Formula, Space group, System, Theory, Remark, Result
C2GaW3, P6_3/mmc, at 12 GPa, GGA-PBEsol, -, electronic DOS in a window of about ±0.4 eV centered on the Fermi energy 0.579 states/eV per atom
PtPd3Fe4, I4/mmm, spins alternating (110) planes, GGA-PBEsol, -, electronic DOS in a window of about ±0.4 eV centered on the Fermi energy 1.098 states/eV per atom; maximum atom-resolved spin moment 2.871 Bohr magnetons; total energy with respect to the ferromagnetically initialised solution 74.68 meV per Fe atom
CrGeV6, P-3, -, GGA-PBEsol, -, electronic DOS in a window of about ±0.4 eV centered on the Fermi energy 1.058 states/eV per atom; total energy with respect to the Pm-3-ordered phase -5.930 meV atom⁻¹
EuS4Ta, C2/c, -, GGA-PBEsol, "doubtful: the average over energy may be far from the value at the Fermi level itself, and can even change the other way", electronic DOS in a window of about ±0.4 eV centered on the Fermi energy 1.261 states/eV per atom
CoFe6Si7, P4/mmm, -, GGA-PBEsol, -, electronic DOS in a window of about ±0.4 eV centered on the Fermi energy 0.523 states/eV per atom; degree of spin polarisation around EF 4.23 %; Hill shear modulus 106.9 GPa; VRH-averaged elastic modulus E 280.8 GPa; elastic stiffness coefficient c11 443.5 GPa; elastic stiffness coefficient c12 157.1 GPa
SiTa3, I-4, -, GGA-PBEsol, -, electronic DOS in a window of about ±0.4 eV centered on the Fermi energy 0.666 states/eV per atom; Hill shear modulus 89.48 GPa; VRH-averaged elastic modulus E 236.3 GPa; elastic stiffness coefficient c11 314.4 GPa; elastic stiffness coefficient c12 201.6 GPa; elastic stiffness coefficient c13 141.1 GPa
BNi2, Immm, at 4 GPa, BLYP, -, electronic DOS in a window of about ±0.4 eV centered on the Fermi energy 0.413 states/eV per atom
Y2C3, I-43d, +0.8% uniaxial strain along [001], TM, -, electronic DOS in a window of about ±0.4 eV centered on the Fermi energy 0.347 states/eV per atom
ZrMoSe2Te2, P-3m1, -, rev-vdW-DF2, -, electronic DOS in a window of about ±0.4 eV centered on the Fermi energy 0.571 states/eV per atom
MnCoCu2Te4, P-42m, -, r²SCAN, -, electronic DOS in a window of about ±0.4 eV centered on the Fermi energy 0.504 states/eV per atom; maximum atom-resolved spin moment 3.812 Bohr magnetons
Cu2O3Sr, Pmmn, -, v2-sregTM, -, electronic DOS in a window of about ±0.4 eV centered on the Fermi energy 0.301 states/eV per atom
FeGa4Mn4Ni4Ru3, P-43m, -0.75% uniaxial strain along [111], HSE, -, electronic DOS in a window of about ±0.4 eV centered on the Fermi energy 0.240 states/eV per atom; degree of spin polarisation around EF 33.84 %; maximum atom-resolved spin moment 3.939 Bohr magnetons
BiP2Sc3, P6_3/mmc, "-4.5% uniaxial strain along [0001], other dimensions held", GGA-PBEsol, "doubtful: the average over energy may be far from the value at the Fermi level itself, and can even change the other way", electronic DOS in a window of about ±0.4 eV centered on the Fermi energy 0.378 states/eV per atom
Au2Cu, Fmmm, I4mm order, GGA-PBEsol, -, electronic DOS in a window of about ±0.4 eV centered on the Fermi energy 0.281 states/eV per atom; total energy with respect to the I4/mmm-ordered phase 0.000 meV atom⁻¹
AlCrNi2, P4_2/mmc, -, GGA-PBEsol, -, electronic DOS in a window of about ±0.4 eV centered on the Fermi energy 0.937 states/eV per atom; degree of spin polarisation around EF 10.93 %; maximum atom-resolved spin moment 2.569 Bohr magnetons; total energy with respect to the Fm-3m-ordered phase 43.33 meV atom⁻¹
GeNi4Si3Zr3, Imm2, -3% biaxial strain in the (001) plane, v2-sregTM, -, electronic DOS in a window of about ±0.4 eV centered on the Fermi energy 0.398 states/eV per atom
MnPt14Sn, P4/mmm, -, GGA-PBEsol, -, electronic DOS in a window of about ±0.4 eV centered on the Fermi energy 1.095 states/eV per atom; degree of spin polarisation around EF 5.63 %; maximum atom-resolved spin moment 3.752 Bohr magnetons
C3SiTi8, R-3m, "+2.4% biaxial strain in the (10-10) plane, other dimensions held", GGA-PBEsol, -, electronic DOS in a window of about ±0.4 eV centered on the Fermi energy 0.731 states/eV per atom; strain energy 11.77 meV atom⁻¹; half-trace of the in-plane stress tensor (compression negative) 5.303 GPa
TaMo3SSe7, Pm, -, GGA-PBEsol, -, electronic DOS in a window of about ±0.4 eV centered on the Fermi energy 0.315 states/eV per atom
Pt5SSe4Te5, P3m1, -0.5% biaxial strain in the (0001) plane, rSCAN, -, electronic DOS in a window of about ±0.4 eV centered on the Fermi energy 0.347 states/eV per atom
NbSe2, Pa-3, -, rev-vdW-DF2, -, electronic DOS in a window of about ±0.4 eV centered on the Fermi energy 1.154 states/eV per atom; Hill shear modulus 27.92 GPa; VRH-averaged elastic modulus E 76.83 GPa; relative energy vs. the 2H polytype 429.3 meV atom⁻¹; VRH Poisson's ratio 0.376; longitudinal acoustic velocity (polycrystalline average) 4.678 km/s
Mo11Nb, Immm, -, GGA-PBEsol, -, electronic DOS in a window of about ±0.4 eV centered on the Fermi energy 0.594 states/eV per atom
VAu6Zn, P4/mmm, -, r²SCAN, -, electronic DOS in a window of about ±0.4 eV centered on the Fermi energy 0.554 states/eV per atom; maximum atom-resolved spin moment 2.646 Bohr magnetons
Nb3Se6SnTe2, P3m1, at 4.5 GPa, HSE, -, electronic DOS in a window of about ±0.4 eV centered on the Fermi energy 0.445 states/eV per atom